First-principles data

1. tetragonal intermetallic Ta5Rh (P4/mmm), substitutional Nb on the Ta site (site 2 of 3), substituted fraction x = 1/20: r2SCAN+rVV10 N(E) within ~0.4 eV of E_F 0.778 states/eV per atom
2. LaY2Ga6 (P-31m): SG4 N(E) within ~0.4 eV of E_F 0.480 states/eV per atom
3. Hf3ZrCo2 (Pmc21): DFT-PBEsol N(E) within ~0.4 eV of E_F 0.768 states/eV per atom, isotropic shear modulus μ (Hill approximation) 43.77 GPa, Young's modulus (Voigt–Reuss–Hill average) 118.9 GPa, ν (Hill average) 0.358, longitudinal wave speed c_L in a polycrystal 4.117 km/s, v_t (polycrystal) 1.935 km/s
4. trigonal InAlPSb (P3m1), neutral Al-on-Sb antisite, supercell size: 36 atoms: LAK N(E) within ~0.4 eV of E_F 0.115 states/eV per atom